We ran r²SCAN on an ordered alloy formed by replacing 1 out of every 2 Ge atoms with Sn in germanium (Fd-3m) (charge-neutral GeSn cell with F-43m symmetry, under [111] uniaxial tensile stress, remaining stresses zero) and found that its min. Ge-Sn distance at max. stress (neighbors defined at zero strain) is 2.7 Å and its maximum Ge–Sn bond length at peak stress (bonds as defined in the unstrained crystal) is 3.03 Å.